DFT results

DFT-r2SCAN run on chalcopyrite BCuSe2, Ge_{Cu} center, 1 out of 10 finished: net spin moment of the cell = 1 μB, largest spin moment on one atom = 0.273 μB
DFT-r2SCAN run on C2N4Si (#224), Ir_{Si} center, 1 out of 8 finished: net spin moment of the cell = 1 μB, largest spin moment on one atom = 0.490 μB
DFT-r2SCAN run on SrBi2O6 (P-31m), neutral Sr-on-Bi antisite, 27-atom cell finished: net spin moment of the cell = 2.999 μB, largest spin moment on one atom = 0.386 μB
DFT-PBEsol run on Cu3FrS2 (#164), neutral O_{i} center, simulation box of 36 atoms (remark: doubtful: the moment doesn't fit the electron count, so bands are partly filled on this k-mesh) finished: net spin moment of the cell = 1.773 μB, largest spin moment on one atom = 0.395 μB
r2SCAN+D3(BJ) run on ordered MoSSe0.75Te0.25 (#8), neutral V_{Se} center (site 1 of 3), simulation box of 24 atoms (remark: doubtful) finished: net spin moment of the cell = 0.125 μB, largest spin moment on one atom = 0.085 μB
r2SCAN+rVV10 run on NiO3Pt (#148), Cl_{O} center, 1 out of 24 (remark: not the ground state) finished: net spin moment of the cell = 15 μB, largest spin moment on one atom = 1.637 μB
TASK run on ordered Ga0.375Al0.625As (#6), neutral V_{As} center (site 3 of 8), simulation box of 32 atoms finished: net spin moment of the cell = 1 μB, largest spin moment on one atom = 0.112 μB
DFT-HSE06 run on wurtzite boron monophosphide, neutral V_{B} center, simulation box of 36 atoms (remark: doubtful) finished: net spin moment of the cell = 0.250 μB, largest spin moment on one atom = 0.065 μB
DFT-PBEsol run on orthorhombic barium titanium oxide, Na_{Ti} center, 1 out of 8 (remark: doubtful: the moment doesn't fit the electron count, so bands are partly filled on this k-mesh) finished: net spin moment of the cell = 1.463 μB, largest spin moment on one atom = 0.197 μB
DFT (LDA) run on Ca2Al2O5 (Ima2), Rh substituting for Al (4-fold site), 1 in 8 finished: net spin moment of the cell = 2 μB, largest spin moment on one atom = 1.186 μB
DFT-PBEsol run on ordered LiTa0.5Nb0.5O3 (#99), Mo_{Nb} center, 1 out of 4 (remark: doubtful: the moment doesn't fit the electron count, so bands are partly filled on this k-mesh) finished: net spin moment of the cell = 0.778 μB, largest spin moment on one atom = 0.300 μB
r2SCAN+D3(BJ) run on NNbO3Zr (#4), neutral V_{N} center, simulation box of 24 atoms finished: net spin moment of the cell = 1 μB, largest spin moment on one atom = 0.408 μB